When the gas-phase dissociative ionization e⁻ + TiCl → Ti⁺ + Cl + 2 e⁻ is calculated with ωB97M-V//ωB97X-D3(BJ) (remark: not checked against measurements; unsure, as CCSD(T) disagrees), the Eth (thermochemical, 0 K) is 10.93 eV.
We ran ωB97M-V//ωB97X-D3(BJ) on the gas-phase ion-pair formation e⁻ + SiMe(NH2) → SiMe⁺ + NH2⁻ + e⁻ (remark: not checked against measurements) and found that its Eth (thermochemical, 0 K) is 10.70 eV.
We ran PBE0-D3(BJ)//ωB97X-D3(BJ) on the gas-phase ion-pair formation e⁻ + SiH2(nBu) → SiH2⁻ + nBu⁺ (rearranged) + e⁻ (remark: not checked against measurements) and found that its Eth (thermochemical, 0 K) is 8.55 eV.
When the ionizing collision of an electron with a free PH2Br molecule producing PH2 + Br⁺ + 2e is calculated with CCSD(T)//ωB97X-D3(BJ) (remark: not checked against measurements), the Eth (thermochemical, 0 K) is 14.33 eV.
We ran r2SCAN-D4//ωB97X-D3(BJ) on the gas-phase ion-pair formation e⁻ + SiF(NHMe) → Si(NHMe)⁺ + F⁻ + e⁻ (remark: not checked against measurements) and found that its Eth (thermochemical, 0 K) is 9.73 eV.
We ran ωB97M-V//ωB97X-D3(BJ) on the gas-phase dissociative ionization e⁻ + HfH4 → HfH3 + H⁺ + 2 e⁻ (remark: not checked against measurements) and found that its Eth (thermochemical, 0 K) is 16.84 eV.
We ran ωB97M-V//ωB97X-D3(BJ) on the gas-phase dissociative ionization e⁻ + WEtCl5 → WEtCl4⁺ + Cl + 2 e⁻ (remark: not checked against measurements) and found that its Eth (thermochemical, 0 K) is 9.98 eV.
When the electron-induced cleavage of a free GaF(OH)2 molecule into neutral GaF(OH), the OH⁺ fragment ion and 2 outgoing electrons is calculated with ωB97M-V//ωB97X-D3(BJ) (remark: not checked against measurements), the Eth (thermochemical, 0 K) is 17.21 eV.
When the ionizing electron–CH2CHO collision in the gas phase that yields the HCO cation, a neutral CH2 fragment and 2 free electrons (parent molecule: vinoxy radical) is calculated with r2SCAN-D4//ωB97X-D3(BJ) (remark: not checked against measurements), the Eth (thermochemical, 0 K) is 12.58 eV.
When the electron-induced cleavage of a free B(SH)3 molecule into neutral B(SH)2, the SH⁺ fragment ion and 2 outgoing electrons is calculated with PBE0-D3(BJ)//ωB97X-D3(BJ) (remark: not checked against measurements), the Eth (thermochemical, 0 K) is 14.58 eV.
We ran PBE0-D3(BJ)//ωB97X-D3(BJ) on the gas-phase dissociative electron attachment e⁻ + MoCp2(OH) → MoCp(OH)⁻ + Cp (remark: not checked against measurements) and found that its Eth (thermochemical, 0 K) is 2.91 eV.
When the ionizing collision of an electron with a free H3PO4 molecule producing HOPO2OH + H⁺ + 2e (parent molecule: phosphoric acid) is calculated with B2GP-PLYP-D3(BJ)//ωB97X-D3(BJ) (remark: not checked against measurements), the Eth (thermochemical, 0 K) is 18.35 eV.
We ran ωB97M-V//ωB97X-D3(BJ) on the gas-phase dissociative ionization e⁻ + VMe4 → VMe3⁺ (rearranged) + CH3 + 2 e⁻ (remark: not checked against measurements; unsure, as CCSD(T) disagrees) and found that its Eth (thermochemical, 0 K) is 8.65 eV.
When e + VI2 → I + VI+ + 2e (dissociative ionization, gas phase) is calculated with CCSD(T)//ωB97X-D3(BJ) (remark: not checked against measurements; includes a large, rough spin-orbit shift), the Eth (thermochemical, 0 K) is 10.57 eV.
We ran r2SCAN-D4//ωB97X-D3(BJ) on electron-impact dissociative attachment of ClO3F gas forming ClO2F and O⁻ (remark: not checked against measurements) and found that its Eth (thermochemical, 0 K) is 0.84 eV.
When the gas-phase dissociative electron attachment e⁻ + MoCpCl(CO) → MoCp(CO)⁻ + Cl is calculated with r2SCAN-D4//ωB97X-D3(BJ) (remark: not checked against measurements; a ground state's spin is unsure), the Eth (thermochemical, 0 K) is 3.73 eV.